Computed values

amorphous HfO$_2$ with 6.7 OH/nm², reaction O-H* + Hf(NMe2)4 → O-Hf(NMe2)3* + HNMe2 (Hf(NMe2)4 = tetrakis(dimethylamido)hafnium) at a full inhibitor layer of 1,2,4-triazole (bound by triazole + OH* → C2H2N3* + H2O; 4.2 per nm²), less one molecule per cell,, surface cell area 1.19 nm², p = 10 Pa; transition-state theory on optB88-vdW//r²SCAN+rVV10 (remark: not checked against measurements; one patch of a glass that a learned potential made; the top may be a constrained point on the way into the layer; with estimated vibrations); Arrhenius activation energy of the reaction from the adsorbed state (250 °C) 0.69 eV; log10 of the rate constant of the reaction from the adsorbed state in s⁻¹ (250 °C) 6.5
clean Cu(111) surface, reaction [C8H17O3P]H* + Hf(NMe2)4 → [C8H17O3P]Hf(NMe2)3* + HNMe2 (Hf(NMe2)4 = tetrakis(dimethylamido)hafnium) at a full inhibitor layer of octylphosphonic acid (bound by OctPO3H2 → PC8H18O3* + ½ H2; 5.4 per nm²), less one molecule per cell,, surface cell area 1.48 nm², p = 10 Pa; transition-state theory on optB88-vdW//r²SCAN+rVV10 (remark: not checked against measurements; from a constrained structure, not a true saddle; the reference layer relaxed to a lower form; with estimated vibrations); Arrhenius activation energy of the reaction from the adsorbed state (250 °C) 4.46 eV; log10 of the rate constant of the reaction from the adsorbed state in s⁻¹ (250 °C) -33.1; log10 of the reaction probability per collision (250 °C) -46.5
amorphous SiO$_2$ with 4.1 OH/nm², reaction [C8H18O3P]* + Ru(tmm)(CO)3 → [C8H18O3P]Ru(tmm)(CO)2* + CO (Ru(tmm)(CO)3 = tricarbonyl(trimethylenemethane)ruthenium) at a full inhibitor layer of octylphosphonic acid (bound by OctPO3H2 + OH* → PC8H18O3* + H2O; 4.1 per nm²), less one molecule per cell,, surface cell area 1.45 nm², p = 10 Pa; transition-state theory on rev-vdW-DF2//r²SCAN+rVV10 (remark: not checked against measurements; an unconfirmed saddle; one patch of a glass that a learned potential made; the reference layer relaxed to a lower form; the slab has a lower form; with estimated vibrations); Arrhenius activation energy of the reaction from the adsorbed state (250 °C) 2.21 eV; log10 of the rate constant of the reaction from the adsorbed state in s⁻¹ (250 °C) -9.4; log10 of the reverse rate constant in s⁻¹ (250 °C) 10.7; log10 of the reaction probability per collision (250 °C) -23.0